DFT results

crystal & space group & system & functional & calculated smallest direct gap [eV] & observed \\
\hline
ordered Cs$_{0.6}$Rb$_{0.4}$I & - & film, in (100) orientation,, film thickness ~8 Å, {211}-oriented with respect to the parent cubic axes & LDA & 2.614 & - \\
ordered InP$_{0.25}$As$_{0.25}$Sb$_{0.5}$(11$\bar{2}$0) surface & P3m1 & film thickness 6.6 Å & r²SCAN+rVV10 & 1.067 & - \\
BaCrO4 & Cmcm & (001) surface, 15.9 Å film & HSE06 & 3.969 & bulk BaCrO4 (Pnma): band gap = 2.63 eV \\
InZnCsP$_2$(0 1 0) surface & C2/m & film thickness 6.2 Å & HSE06 & 0.630 & - \\